First-principles data

Calculations on AgNi2AlO4 (I-42m) (+1.2% biaxial strain in the (110) plane) with DFT-PBEsol yield a calculated band gap of 0.0 eV.